Computed values

GGA-PBEsol gives an atomically thin sheet of ordered Mg0.5Cd0.5Cl2 (+4% uniaxial strain in its plane, at right angles to a shortest lattice vector, other dimensions held) a lowest q = 0 optical phonon frequency ν_opt (minus sign if imaginary) of 68.62 cm⁻¹.

GGA-PBEsol predicts that β-Mg3As2 (P-3m1) has a lowest q = 0 optical phonon frequency ν_opt (minus sign if imaginary) of 109.6 cm⁻¹.

GGA-PBEsol predicts that CuAu-type NiPt has a lowest q = 0 optical phonon frequency ν_opt (minus sign if imaginary) of 193.5 cm⁻¹.

PET-OMAD-S (machine-learned potential) predicts that ordered InP0.5As0.5 (P3m1) has a lowest q = 0 optical phonon frequency ν_opt (minus sign if imaginary) of 45.82 cm⁻¹.